Relaxed structures from a DFT study of these cases:
- an O vacancy with added H near the interface of amorphous HfO2 on amorphous SiO2
- an O vacancy near the interface of amorphous HfO2 on amorphous SiO2

They can include metastable forms and reference structures, such as a clean host or a free molecule. Learned potentials proposed many of the starting structures, and made any amorphous part.

A periodic cell (HHf40O149Si35, net moment 1 μB), relaxed in r2SCAN:
225
Lattice="11 0 0 0 11 0 0 0 24.3671" pbc="T T T"
Hf 8.003 7.329 0.13
Si 7.925 2.306 0.215
O 6.963 3.634 0.184
Hf 3.216 10.748 0.2
O 0.601 8.655 0.407
O 1.14 3.228 0.539
Hf 4.285 7.619 0.85
O 6.967 1.177 0.953
O 9.283 2.744 1.022
Hf 10.59 4.634 1.121
O 1.527 0.217 1.241
O 6.21 8.03 1.25
O 8.715 5.723 1.3
Hf 10.74 10.272 1.279
O 8.973 8.634 1.451
Hf 7.249 10.03 1.534
O 3.918 0.841 1.822
O 3.318 9.217 1.893
O 9.03 0.121 1.978
Hf 2.175 2.081 2.046
O 0.598 5.922 2.285
O 4.176 3.313 2.435
O 3.442 6.684 2.428
Hf 5.638 1.894 2.631
O 0.227 1.546 2.932
O 7.369 2.931 2.917
O 0.22 9.075 2.948
O 5.768 10.733 2.9
Hf 7.839 4.907 2.998
Hf 9.277 1.887 3.085
O 9.804 4.142 3.151
Hf 1.692 7.628 3.242
O 1.629 3.56 3.342
O 5.928 5.467 3.43
O 7.615 9.249 3.407
Hf 9.37 8.289 3.539
Hf 3.689 10.426 3.498
Hf 3.973 5.01 3.576
O 2.583 1.038 3.909
O 8.255 6.637 4.041
Hf 0.382 5.009 4.315
O 8.233 0.632 4.378
O 2.237 5.983 4.549
O 10.973 7.11 4.531
O 2.786 8.747 4.516
O 5.458 1.605 4.607
Hf 6.651 10.247 4.874
Hf 1.142 2.046 4.959
O 10.021 2.426 5.122
O 7.553 4.425 5.247
O 3.922 3.843 5.264
O 4.636 10.228 5.252
O 6.174 8.271 5.394
O 0.288 0.22 5.5
O 4.561 6.302 5.517
Hf 6.65 6.309 5.456
O 9.351 8.983 5.458
O 1.355 3.909 5.765
O 10.12 5.258 5.956
Hf 9.274 0.318 6.099
Hf 4.238 8.381 6.16
Hf 4.472 2.13 6.263
Hf 8.947 3.662 6.404
Hf 10.064 7.302 6.448
Hf 2.861 5.205 6.515
O 2.409 1.451 6.607
O 7.424 10.603 6.703
O 8.075 6.749 6.908
O 8.437 1.853 7.116
O 0.584 8.511 7.064
Hf 1.126 10.549 7.161
O 5.923 2.911 7.417
O 4.983 0.553 7.52
O 1.136 5.937 7.513
O 2.869 9.592 7.477
O 3.433 6.949 7.589
O 10.155 10.645 7.818
O 0.249 3.049 7.897
O 3.457 3.787 7.939
O 5.189 8.8 7.924
O 5.915 5.739 8.147
Hf 6.895 1.041 8.226
O 8.924 4.316 8.338
Hf 1.787 7.749 8.523
Hf 2.022 2.391 8.677
Hf 10.981 4.748 8.837
O 1.265 0.511 8.932
Hf 7.853 6.075 8.884
O 9.858 6.798 8.862
Hf 4.22 10.387 8.996
Hf 5.336 3.974 9.181
Hf 4.963 7.346 9.337
O 8.651 1.078 9.612
O 3.76 1.518 9.55
O 6.256 10.491 9.566
O 6.452 2.317 9.77
O 6.997 7.65 9.754
O 3.281 8.483 9.758
O 0.565 9.046 9.752
Hf 10.363 10.906 9.857
O 1.142 6.388 10.009
O 4.024 5.744 10.137
O 7.105 4.654 10.167
Hf 8.308 2.922 10.489
O 10.14 3.976 10.663
Hf 10.5 7.614 10.662
O 9.22 9.309 10.686
Hf 7.198 9.376 10.935
O 4.673 3.596 11.219
O 4.095 10.665 11.238
O 10.806 1.198 11.262
O 5.207 8.399 11.329
Hf 0.731 2.955 11.435
Hf 2.574 6 11.548
O 8.939 6.582 11.546
Hf 3.975 1.695 11.557
H 5.337 3.9 11.85
O 1.946 4.361 12.182
Si 4.267 9.392 12.239
O 7.323 10.849 12.22
O 7.874 2.453 12.322
O 0.754 7.093 12.323
O 2.263 1.645 12.583
O 5.436 1.575 12.889
O 7.373 8.115 12.929
O 2.784 9.187 12.89
Si 7.017 1.236 12.987
Si 8.444 6.855 13.041
O 3.604 6.554 13.204
O 5.236 9.624 13.544
O 7.764 5.647 13.876
Si 0.278 7 13.88
O 9.704 7.381 13.92
Si 1.607 1.431 14.046
O 0.506 2.666 14.057
Si 6.378 8.663 14.159
O 1.129 10.878 14.156
Si 1.977 9.473 14.283
O 0.484 5.471 14.416
O 7.484 1.047 14.543
Si 4.388 6.326 14.574
O 1.048 8.196 14.649
O 4.843 4.753 14.689
O 5.683 7.328 14.735
O 9.401 3.86 14.8
Si 0 3.991 14.912
O 2.693 1.766 15.161
Si 8.203 4.848 15.228
O 7.368 9.455 15.157
O 3.016 9.659 15.49
Si 7.839 10.948 15.65
O 6.998 4.001 15.878
O 3.539 6.605 15.948
Si 5.394 3.978 16.017
O 9.402 0.049 16.109
O 4.902 2.454 16.226
O 0.461 3.864 16.444
O 8.775 5.864 16.362
Si 3.433 1.897 16.584
O 7.072 0.221 17.047
Si 3.48 9.936 16.997
O 0.489 1.295 17.103
O 5.047 9.631 17.104
O 4.795 4.746 17.319
O 3.384 0.5 17.356
Si 4.138 6.221 17.413
Si 10.065 0.589 17.49
Si 0.981 2.798 17.547
O 2.587 2.893 17.544
O 5.368 7.169 17.806
Si 8.959 5.783 17.97
O 2.639 9.057 18.04
Si 6.257 10.211 17.986
O 9.212 1.739 18.268
O 10.255 6.628 18.424
O 9.016 4.265 18.469
O 3.007 6.466 18.541
O 7.108 8.923 18.494
O 10.235 10.398 18.568
O 7.694 6.379 18.729
Si 6.538 7.45 18.86
O 0.328 3.133 18.985
Si 9.711 3.006 19.157
Si 2.606 7.917 19.184
O 5.829 0.039 19.307
O 1.129 7.832 19.753
Si 10.637 7.263 19.863
Si 9.732 10.134 20.095
O 9.712 8.531 20.282
O 5.995 7.294 20.368
O 3.619 8.355 20.383
O 8.257 10.719 20.369
Si 6.786 0.341 20.574
O 9.354 2.841 20.718
O 6.901 1.934 20.794
O 10.476 6.125 21.015
O 10.736 10.894 21.119
Si 4.68 7.504 21.275
Si 8.029 2.736 21.635
O 3.916 6.139 21.673
O 6.09 10.686 21.868
O 7.511 4.211 22.024
O 0.85 1.851 22.548
O 0.979 7.481 22.517
Si 0.289 0.312 22.578
Si 10.627 6.523 22.595
O 5.257 8.298 22.584
O 2.451 4.077 22.734
O 5.029 4.119 22.886
Si 3.73 5.087 22.91
O 1.596 10.269 22.862
O 8.292 1.939 23.034
O 9.339 7.343 23.079
Si 6.041 9.646 23.077
Si 6.529 4.561 23.275
Si 1.85 2.757 23.467
Si 1.48 8.673 23.454
O 10.801 5.299 23.638
O 6.65 6.095 23.674
O 10.316 0.01 23.8
O 7.463 9.342 23.788
O 3.051 8.655 23.854
O 2.993 1.742 24.02
O 3.72 5.96 24.256
O 5.184 10.253 24.318

A periodic cell (HHf40O149Si35, charge -1), relaxed in r2SCAN:
225
Lattice="11 0 0 0 11 0 0 0 24.3671" pbc="T T T"
O 6.889 3.65 0.149
Hf 3.245 10.781 0.14
Si 7.859 2.328 0.223
Hf 7.989 7.333 0.173
O 1.159 3.216 0.534
O 0.625 8.746 0.485
Hf 4.28 7.654 0.849
O 6.894 1.206 0.953
O 9.226 2.766 1.008
Hf 10.553 4.606 1.124
O 1.594 0.228 1.181
O 8.687 5.735 1.326
O 6.211 8.021 1.277
Hf 10.752 10.41 1.392
O 8.938 8.642 1.498
Hf 7.228 10.043 1.554
O 3.918 0.875 1.798
O 3.331 9.239 1.859
O 8.94 0.154 1.984
Hf 2.142 2.051 2.054
O 0.598 5.88 2.279
O 3.433 6.705 2.405
O 4.135 3.342 2.465
Hf 5.608 1.932 2.658
O 0.136 1.352 2.752
O 7.343 2.962 2.934
O 5.753 10.761 2.91
O 0.197 9.099 2.98
Hf 9.261 1.913 3.114
O 9.78 4.149 3.101
Hf 7.831 4.956 3.065
Hf 1.652 7.603 3.209
O 1.497 3.432 3.38
O 5.945 5.51 3.432
O 7.617 9.314 3.464
Hf 3.67 10.423 3.468
Hf 4.026 5.072 3.583
Hf 9.343 8.298 3.563
O 2.523 1.001 3.886
O 8.275 6.658 4.109
Hf 0.363 4.936 4.318
O 8.29 0.684 4.459
O 2.234 5.951 4.512
O 0.001 7.097 4.514
O 2.785 8.722 4.464
O 5.448 1.611 4.639
Hf 6.606 10.306 4.899
O 10.174 2.64 5.027
Hf 1.215 2.072 5.057
O 3.943 3.861 5.233
O 4.6 10.226 5.229
O 7.58 4.463 5.306
O 6.175 8.273 5.368
O 4.561 6.309 5.501
O 9.447 9.012 5.478
O 0.293 0.312 5.609
Hf 6.702 6.333 5.662
O 1.412 3.945 5.817
O 10.151 5.25 5.945
Hf 9.293 0.071 6.149
Hf 4.227 8.377 6.096
Hf 4.51 2.206 6.333
Hf 8.999 3.64 6.42
Hf 2.881 5.23 6.498
Hf 10.266 7.276 6.456
O 2.477 1.476 6.65
O 7.406 10.563 6.741
O 8.279 6.886 6.931
O 8.567 1.786 7.078
O 0.672 8.609 7.096
Hf 1.185 10.685 7.277
O 6.079 2.947 7.424
O 5.101 0.603 7.479
O 1.101 6.071 7.487
O 2.907 9.673 7.509
O 3.458 6.988 7.572
O 5.272 8.84 7.787
O 3.607 3.797 7.852
O 6.135 5.85 7.886
O 10.155 10.576 7.901
O 0.45 3.17 8.038
Hf 6.981 1.099 8.225
O 9.036 4.358 8.322
Hf 1.873 7.853 8.553
Hf 7.999 6.123 8.847
Hf 2.149 2.546 8.934
O 1.148 0.675 9
Hf 0.107 4.836 8.969
O 9.983 6.795 9.002
Hf 4.319 10.412 8.969
Hf 5.415 4.024 9.138
Hf 5.14 7.476 9.232
O 3.725 1.302 9.467
O 6.346 10.494 9.544
O 8.682 1.176 9.646
O 7.128 7.705 9.719
O 3.454 8.547 9.709
O 0.666 9.103 9.823
O 6.379 2.337 9.854
O 4.385 5.781 9.906
Hf 10.391 10.943 9.92
O 7.151 4.706 10.096
O 1.369 6.418 10.056
Hf 8.284 2.972 10.559
O 3.945 3.592 10.679
O 10.165 3.908 10.692
Hf 10.607 7.664 10.763
O 9.296 9.328 10.77
Hf 7.266 9.411 10.961
Hf 2.855 5.398 11.126
O 4.1 10.66 11.249
O 5.318 8.427 11.331
O 10.701 1.112 11.471
Hf 3.909 1.708 11.475
Hf 0.67 2.806 11.56
O 9.008 6.614 11.62
Si 4.305 9.383 12.214
O 7.288 10.925 12.198
O 7.887 2.496 12.395
O 0.661 7.075 12.388
O 1.854 4.245 12.502
O 2.269 1.562 12.648
O 5.4 1.732 12.801
O 3.608 6.223 12.904
O 2.863 9.075 12.935
Si 6.95 1.297 12.983
O 7.47 8.174 12.961
Si 8.491 6.871 13.103
H 1.788 4.679 13.362
O 5.265 9.676 13.523
O 7.755 5.663 13.905
Si 0.279 6.944 13.932
Si 1.589 1.321 14.086
O 0.463 2.555 14.12
O 9.707 7.311 14.093
Si 6.355 8.645 14.107
O 1.141 10.759 14.18
Si 4.369 6.195 14.315
Si 2.03 9.373 14.307
O 0.502 5.373 14.456
O 5.607 7.264 14.457
O 7.327 1.01 14.562
O 4.85 4.647 14.572
O 1.121 8.091 14.713
O 9.348 3.825 14.815
Si 10.94 3.899 14.952
O 2.64 1.693 15.218
Si 8.169 4.844 15.248
O 7.25 9.398 15.223
O 3.049 9.637 15.529
O 3.557 6.567 15.711
Si 7.662 10.921 15.686
Si 5.348 3.94 15.949
O 6.957 4.008 15.897
O 9.214 0.041 16.191
O 4.879 2.417 16.197
O 8.764 5.821 16.404
O 0.392 3.789 16.485
Si 3.422 1.877 16.604
O 6.808 0.173 17.038
O 0.401 1.228 17.113
Si 3.369 9.93 17.069
O 4.637 4.704 17.193
Si 4.194 6.261 17.186
O 3.437 0.495 17.395
O 4.856 9.441 17.406
Si 9.967 0.551 17.533
O 5.608 6.989 17.47
Si 0.935 2.716 17.57
O 2.537 2.836 17.564
Si 8.98 5.742 18.005
O 2.348 9.182 18.058
Si 6.141 10.144 18.073
O 9.145 1.7 18.342
O 3.148 6.671 18.34
O 10.296 6.561 18.444
O 9.013 4.223 18.499
O 7.076 8.883 18.486
O 10.178 10.365 18.605
Si 6.532 7.371 18.733
O 7.768 6.385 18.81
O 0.309 3.05 19.016
Si 2.574 7.981 19.122
Si 9.693 2.967 19.208
O 5.803 10.987 19.405
O 1.185 7.643 19.791
Si 10.658 7.195 19.893
O 5.797 7.171 20.148
Si 9.717 10.097 20.145
O 3.583 8.462 20.306
O 9.777 8.495 20.305
O 8.222 10.63 20.43
Si 6.793 0.346 20.628
O 6.948 1.945 20.744
O 9.376 2.848 20.776
O 10.457 6.088 21.061
Si 4.614 7.546 21.173
O 10.69 10.896 21.166
O 3.801 6.235 21.648
Si 8.022 2.752 21.653
O 7.501 4.23 22.014
O 6.101 10.82 21.979
O 5.316 8.354 22.406
O 0.832 1.871 22.546
Si 0.269 0.332 22.619
Si 10.596 6.53 22.632
O 0.927 7.511 22.58
O 2.425 4.115 22.723
O 5.003 4.208 22.786
Si 3.689 5.152 22.875
O 1.575 10.287 22.865
O 8.238 1.942 23.044
O 9.307 7.348 23.099
Si 6.061 9.649 23.068
Si 6.497 4.602 23.247
Si 1.86 2.77 23.447
Si 1.456 8.706 23.504
O 10.769 5.293 23.654
O 6.635 6.131 23.657
O 3.055 8.67 23.811
O 7.47 9.334 23.789
O 10.322 0.059 23.866
O 3.034 1.746 23.908
O 3.717 5.998 24.234
O 5.191 10.162 24.344

A periodic cell (HHf40O149Si35, charge -1), relaxed in r2SCAN:
225
Lattice="11 0 0 0 11 0 0 0 24.3671" pbc="T T T"
Hf 7.967 7.369 0.118
Si 7.901 2.331 0.204
O 6.943 3.673 0.164
Hf 3.213 10.749 0.217
O 0.568 8.713 0.473
O 1.119 3.256 0.594
O 6.917 1.202 0.901
Hf 4.239 7.606 0.938
O 9.252 2.77 1.008
Hf 10.536 4.666 1.132
O 8.679 5.757 1.227
O 6.171 8.067 1.25
O 1.535 0.205 1.285
Hf 10.728 10.335 1.401
O 8.924 8.655 1.478
Hf 7.237 10.074 1.532
O 3.858 0.87 1.855
O 3.412 9.278 1.864
O 8.963 0.173 2.001
Hf 2.108 2.074 2.106
O 0.553 5.881 2.348
O 4.058 3.321 2.489
O 3.315 6.7 2.494
Hf 5.558 1.911 2.566
O 5.731 10.742 2.846
O 0.149 1.446 2.893
O 7.302 2.916 2.864
Hf 7.711 4.902 2.891
O 0.165 9.007 3.034
Hf 9.25 1.946 3.128
O 9.699 4.205 3.076
O 5.81 5.489 3.282
Hf 1.565 7.476 3.383
O 1.508 3.49 3.483
Hf 9.295 8.262 3.548
O 7.655 9.395 3.463
Hf 3.617 10.424 3.52
Hf 3.897 5.029 3.656
O 2.488 1.006 3.937
O 8.102 6.692 3.861
O 8.299 0.743 4.511
O 5.455 1.556 4.53
Hf 0.209 4.825 4.475
O 2.759 8.721 4.5
O 10.803 6.936 4.608
O 2.128 5.892 4.66
Hf 6.551 10.398 4.827
O 10.105 2.792 5.004
O 7.525 4.527 5.041
Hf 1.117 2.024 5.061
O 3.907 3.844 5.312
Hf 6.655 6.413 5.348
O 6.124 8.367 5.287
O 4.556 10.277 5.279
O 4.592 6.332 5.485
O 9.336 8.879 5.517
O 0.19 0.273 5.577
O 1.344 3.851 5.976
Hf 4.221 8.387 6.134
Hf 9.261 10.879 6.147
Hf 4.751 2.255 6.298
O 10.051 5.084 6.29
Hf 8.609 3.494 6.378
Hf 10.141 7.211 6.568
O 2.356 1.403 6.672
Hf 2.809 5.109 6.689
O 7.307 10.564 6.696
O 6.565 2.751 6.895
O 8.039 6.735 6.85
O 8.801 1.626 7.123
O 0.613 8.595 7.05
Hf 1.148 10.628 7.24
O 1.014 6.172 7.348
O 2.879 9.653 7.511
O 5.043 0.734 7.604
O 3.433 6.942 7.613
O 0.078 2.724 7.893
O 3.887 3.592 7.903
O 5.209 8.833 7.864
O 10.117 10.477 7.917
H 10.31 2.137 8.02
Hf 7.075 1.032 8.196
O 5.889 5.763 8.221
O 8.744 4.168 8.313
Hf 0.023 4.722 8.497
Hf 1.828 7.847 8.516
Hf 2.14 2.434 8.583
Hf 7.828 6.037 8.827
O 9.853 6.729 8.808
O 1.152 0.561 8.99
Hf 4.287 10.454 9.028
Hf 5.009 7.419 9.301
Hf 5.265 4.148 9.513
O 6.347 10.503 9.536
O 8.703 1.141 9.638
O 3.593 1.392 9.623
O 6.438 2.438 9.579
O 7.062 7.667 9.698
O 3.349 8.583 9.744
O 0.602 9.019 9.813
O 1.187 6.368 9.922
Hf 10.389 10.862 9.946
O 4.051 5.845 10.155
O 7.117 4.756 10.299
Hf 8.287 3.027 10.425
O 10.221 3.917 10.42
Hf 10.537 7.518 10.624
O 9.252 9.224 10.7
Hf 7.241 9.358 10.929
O 4.372 3.603 11.159
O 5.283 8.377 11.324
O 4.255 10.677 11.251
O 10.802 1.089 11.416
Hf 0.64 2.885 11.367
Hf 2.548 5.9 11.538
Hf 4.052 1.746 11.608
O 9.017 6.517 11.575
O 1.73 4.341 12.158
Si 4.351 9.392 12.219
O 7.418 10.845 12.194
O 7.957 2.452 12.263
O 0.795 7.051 12.294
O 2.288 1.683 12.543
O 5.547 1.582 12.893
O 7.432 8.088 12.926
O 2.863 9.174 12.856
Si 7.124 1.238 12.959
Si 8.501 6.832 13.05
O 3.57 6.466 13.201
O 5.309 9.614 13.536
O 7.805 5.646 13.902
Si 0.334 6.982 13.86
O 9.763 7.366 13.927
Si 1.661 1.433 14.015
O 0.547 2.634 14.126
Si 6.424 8.626 14.147
O 1.206 10.87 14.121
Si 2.045 9.464 14.238
O 0.538 5.469 14.438
O 7.602 1.013 14.517
Si 4.398 6.279 14.551
O 1.112 8.19 14.6
O 4.872 4.719 14.705
O 5.686 7.298 14.69
O 9.446 3.863 14.815
Si 0.048 3.986 14.922
O 2.785 1.742 15.11
Si 8.243 4.843 15.245
O 7.413 9.412 15.157
O 3.077 9.636 15.455
Si 7.898 10.908 15.636
O 7.041 3.994 15.9
O 3.565 6.577 15.936
Si 5.435 3.959 16.029
O 9.451 10.992 16.142
O 4.956 2.432 16.249
O 8.802 5.869 16.377
O 0.489 3.887 16.468
Si 3.474 1.877 16.557
O 7.109 0.188 17.021
Si 3.505 9.918 16.969
O 0.523 1.301 17.084
O 5.071 9.619 17.106
O 3.395 0.48 17.331
O 4.827 4.729 17.329
Si 4.163 6.203 17.401
Si 10.112 0.589 17.5
Si 1.018 2.799 17.539
O 2.623 2.88 17.508
O 5.392 7.157 17.791
Si 8.985 5.796 17.983
O 2.644 9.036 17.995
Si 6.282 10.205 17.979
O 9.248 1.751 18.253
O 10.266 6.663 18.434
O 9.07 4.28 18.482
O 3.028 6.455 18.526
O 7.101 8.915 18.535
O 10.323 10.443 18.62
O 7.709 6.373 18.74
Si 6.538 7.43 18.874
O 0.374 3.114 18.989
Si 9.754 3.008 19.157
Si 2.624 7.911 19.155
O 5.859 0.079 19.271
O 1.157 7.833 19.752
Si 10.656 7.29 19.876
Si 9.769 10.168 20.128
O 3.645 8.37 20.335
O 9.742 8.564 20.294
O 8.286 10.76 20.328
O 5.973 7.228 20.369
Si 6.816 0.383 20.538
O 9.383 2.855 20.717
O 6.929 1.977 20.75
O 10.485 6.155 21.025
O 10.721 10.91 21.208
Si 4.669 7.522 21.275
Si 8.045 2.768 21.621
O 3.862 6.197 21.722
O 6.129 10.73 21.829
O 7.521 4.242 22.005
O 5.252 8.368 22.535
O 0.822 1.881 22.609
Si 10.605 6.56 22.61
O 0.938 7.541 22.553
Si 0.277 0.338 22.667
O 2.437 4.097 22.776
O 5.024 4.156 22.84
Si 3.716 5.111 22.94
O 1.592 10.296 22.931
O 8.279 1.969 23.02
Si 6.033 9.705 23.049
O 9.305 7.375 23.067
Si 6.522 4.599 23.244
Si 1.835 2.784 23.524
Si 1.452 8.698 23.527
O 10.793 5.335 23.642
O 6.628 6.136 23.631
O 7.44 9.385 23.786
O 10.315 0.046 23.899
O 3.032 8.629 23.894
O 2.973 1.76 24.052
O 5.165 10.356 24.246
O 3.731 5.94 24.311

A periodic cell (HHf40O149Si35, charge -1), relaxed in r2SCAN:
225
Lattice="11 0 0 0 11 0 0 0 24.3671" pbc="T T T"
O 6.914 3.645 0.141
Hf 3.268 10.796 0.141
Si 7.883 2.327 0.218
Hf 8.017 7.317 0.173
O 1.192 3.206 0.528
O 0.655 8.753 0.476
Hf 4.297 7.656 0.848
O 6.927 1.208 0.96
O 9.247 2.763 1.02
Hf 10.583 4.595 1.139
O 1.608 0.262 1.161
O 6.228 8.002 1.258
O 8.72 5.727 1.371
Hf 10.779 10.413 1.366
O 8.973 8.645 1.46
Hf 7.234 10.038 1.533
O 3.94 0.884 1.801
O 3.333 9.238 1.881
O 8.965 0.133 1.97
Hf 2.167 2.066 2.063
O 0.624 5.884 2.269
O 3.475 6.705 2.417
O 4.154 3.362 2.478
Hf 5.624 1.941 2.673
O 0.149 1.355 2.783
O 5.778 10.76 2.918
O 7.362 2.971 2.952
O 0.227 9.12 2.956
Hf 9.249 1.885 3.091
Hf 7.893 4.953 3.131
O 9.824 4.107 3.167
Hf 1.693 7.647 3.198
O 1.482 3.435 3.37
O 7.594 9.231 3.402
O 5.999 5.498 3.539
Hf 9.365 8.3 3.509
Hf 3.711 10.436 3.478
Hf 4.059 5.085 3.62
O 2.534 1 3.888
O 8.354 6.651 4.159
Hf 0.413 4.996 4.305
O 8.217 0.631 4.387
O 2.255 5.971 4.518
O 0.025 7.137 4.478
O 2.796 8.741 4.478
O 5.381 1.642 4.622
Hf 6.654 10.202 4.897
Hf 1.179 2.025 5.029
O 10.071 2.385 5.108
O 3.911 3.854 5.248
O 4.651 10.203 5.227
O 7.659 4.443 5.366
O 6.192 8.218 5.404
O 9.406 9.053 5.408
O 4.552 6.289 5.518
O 0.314 0.208 5.576
Hf 6.673 6.269 5.699
O 1.372 3.912 5.779
O 10.188 5.291 5.939
Hf 9.28 0.286 6.079
Hf 4.227 8.367 6.113
Hf 4.461 2.184 6.333
Hf 10.156 7.353 6.366
Hf 9.102 3.655 6.483
Hf 2.861 5.21 6.522
O 2.41 1.448 6.649
O 7.435 10.612 6.712
O 8.242 6.895 6.956
O 8.497 1.844 7.13
O 0.636 8.512 7.097
Hf 1.13 10.58 7.255
O 5.982 2.932 7.435
O 5.062 0.569 7.472
O 3.433 7.001 7.542
O 2.881 9.658 7.488
O 1.17 5.94 7.578
O 5.245 8.839 7.815
O 10.07 10.523 7.833
O 0.264 3.137 7.941
O 3.517 3.76 7.871
O 6.101 5.839 7.88
Hf 6.911 1.091 8.222
O 8.957 4.348 8.377
Hf 1.838 7.753 8.582
Hf 2.02 2.481 8.819
Hf 7.962 6.138 8.865
O 1.042 0.632 8.979
Hf 0.054 4.798 8.97
O 9.957 6.749 9.032
Hf 4.266 10.405 8.97
Hf 5.338 4.04 9.163
Hf 5.081 7.461 9.258
O 3.66 1.331 9.433
O 6.307 10.504 9.557
O 8.677 1.174 9.659
O 7.081 7.701 9.738
O 3.392 8.538 9.704
O 6.345 2.336 9.841
O 4.258 5.782 9.84
O 0.603 9.077 9.76
Hf 10.291 10.864 9.797
O 7.072 4.736 10.117
O 1.322 6.39 10.119
Hf 8.223 3.017 10.514
O 10.12 3.842 10.699
O 9.247 9.313 10.734
O 4.056 3.657 10.821
Hf 10.596 7.635 10.783
Hf 7.216 9.402 10.967
O 4.074 10.665 11.22
Hf 2.833 5.407 11.301
O 5.268 8.426 11.319
Hf 3.877 1.74 11.435
Hf 0.739 2.877 11.52
O 10.654 0.984 11.585
O 9 6.603 11.637
H 9.913 0.923 12.205
Si 4.273 9.401 12.208
O 7.342 10.916 12.212
O 7.918 2.461 12.358
O 1.751 4.256 12.394
O 0.668 7.16 12.412
O 2.247 1.559 12.62
O 5.396 1.702 12.762
O 3.671 6.294 12.946
O 7.441 8.17 12.95
O 2.838 9.112 12.937
Si 6.941 1.295 12.965
Si 8.487 6.887 13.12
O 5.263 9.687 13.496
O 7.767 5.678 13.93
Si 0.275 6.978 13.951
Si 1.6 1.355 14.08
O 0.451 2.549 14.12
O 9.698 7.38 14.083
Si 6.352 8.67 14.111
O 1.136 10.794 14.196
Si 2.017 9.402 14.318
Si 4.395 6.223 14.373
O 7.33 1.045 14.549
O 0.457 5.436 14.476
O 5.622 7.304 14.529
O 4.891 4.68 14.606
O 1.111 8.129 14.742
O 9.376 3.831 14.806
Si 10.981 3.94 14.914
O 2.677 1.717 15.191
O 7.261 9.441 15.2
Si 8.205 4.844 15.258
O 3.061 9.655 15.521
Si 7.676 10.958 15.675
O 3.571 6.573 15.763
O 6.994 4.009 15.918
Si 5.385 3.952 15.973
O 9.232 0.073 16.166
O 4.905 2.429 16.201
O 8.797 5.827 16.412
O 0.424 3.808 16.456
Si 3.441 1.891 16.588
O 6.838 0.203 17.038
O 0.422 1.242 17.105
Si 3.394 9.942 17.059
O 4.682 4.707 17.229
Si 4.214 6.257 17.23
O 3.445 0.508 17.382
O 4.891 9.467 17.375
Si 9.987 0.568 17.515
Si 0.954 2.739 17.543
O 2.557 2.85 17.549
O 5.615 7.007 17.514
Si 9.011 5.752 18.011
O 2.394 9.177 18.058
Si 6.167 10.164 18.06
O 9.165 1.712 18.332
O 3.165 6.655 18.386
O 9.018 4.236 18.518
O 10.337 6.554 18.454
O 7.103 8.906 18.478
O 10.182 10.371 18.583
Si 6.567 7.396 18.749
O 7.809 6.418 18.815
O 0.327 3.072 18.993
Si 2.602 7.987 19.136
Si 9.716 2.976 19.199
O 5.821 10.995 19.399
O 1.206 7.678 19.808
Si 10.686 7.201 19.899
Si 9.736 10.1 20.127
O 5.853 7.205 20.178
O 3.615 8.468 20.318
O 9.794 8.498 20.298
O 8.243 10.631 20.431
Si 6.81 0.34 20.626
O 6.967 1.937 20.755
O 9.405 2.836 20.769
O 10.492 6.092 21.07
O 10.717 10.9 21.141
Si 4.644 7.549 21.182
Si 8.054 2.743 21.648
O 3.833 6.23 21.64
O 7.527 4.22 22.005
O 6.113 10.802 21.972
O 5.321 8.344 22.439
O 0.859 1.87 22.536
Si 0.293 0.331 22.595
Si 10.632 6.521 22.643
O 0.971 7.492 22.595
O 2.448 4.119 22.722
O 5.026 4.205 22.787
O 1.597 10.284 22.847
Si 3.715 5.153 22.87
O 8.275 1.941 23.045
O 9.345 7.342 23.11
Si 6.077 9.642 23.072
Si 6.525 4.593 23.236
Si 1.891 2.765 23.436
Si 1.486 8.71 23.495
O 6.674 6.119 23.645
O 10.789 5.283 23.672
O 10.344 0.057 23.841
O 3.081 8.689 23.819
O 7.489 9.321 23.784
O 3.075 1.74 23.875
O 3.74 6.006 24.227
O 5.222 10.169 24.358
